Calculated properties

alpha-Ti in P6_3/mmc was studied in DFT (LDA), where its D(E) averaged from about 0.4 eV below to about 0.4 eV above E_F equals 1.291 states/eV per atom.
Within DFT-PBEsol, LaAgZnAs2 in P3m1 is found to have an atomic volume of 22.0 A^3/atom.
A (10-10)-oriented surface of wurtzite AlP (thickness t = 10.0 Å) was studied in DFT-HSE06, where its conduction band minimum below the vacuum level equals 3.61 eV.
AlGaP2 (aluminum gallium phosphide) in Cm was studied in DFT-PBEsol, where its mass density equals 3.246 g/cm³, its mean nearest-neighbour distance equals 2.359 angstrom, its a-axis length equals 16.79 angstrom, its unit-cell parameter b equals 3.860 angstrom, its c lattice constant equals 7.720 angstrom and its cell angle beta (conventional cell) equals 103.3 degrees.
A (100)-oriented surface of In2GaN3 (indium gallium nitride) in Cmc2_1 (thickness t = 10.4 Å) was studied in DFT-PBEsol, where its conduction band minimum below the vacuum level equals 4.77 eV.
A (001)-oriented surface of Mn in Fm-3m (thickness t = 3.5 Å) was studied in DFT-PBEsol (remark: doubtful), where its E_surf equals 4.01 J m-2.
Within DFT-PBEsol, GeSeS in Cc (remark: doubtful) is found to have a hole conductivity effective mass (directional harmonic mean) of 2.430 m_0.
Within DFT-PBEsol, a (001)-oriented surface of Ag2 C1 O3 in P2_1/m (thickness t = 9.8 Å) is found to have an ionization energy of 6.13 eV.
A (11-20)-oriented surface of ZrTaN2 (zirconium tantalum nitride) in P-6m2 (thickness t = 6.1 Å) was studied in DFT-PBE, where its E_surf equals 2.24 J m-2.
Within DFT-r2SCAN, a Ge dopant on an As site (Ge_As) (site 3 of 4) in GaAl5As6 (gallium aluminum arsenide) in Pmm2 (on 1 of 24 sublattice sites) (remark: doubtful) is found to have a ΔE_sub of 1.88 eV.
Within PET-OMat-S (machine-learned potential), a neutral Cd-on-Mn antisite defect (Cd_Mn) in Cd1 Mn1 S1 Se1 in R3m (supercell size: 32 atoms, reference: pure elements) is found to have a defect formation enthalpy ΔH_f of -0.08 eV.
A Pb dopant on a Co site (Pb_Co) in layered LiCoO2 in R-3m (+2% biaxial strain in the (0001) plane, 1/13 doping) was studied in DFT-r2SCAN (remark: doubtful), where its calculated largest E_g near the Fermi energy equals 0.234 eV.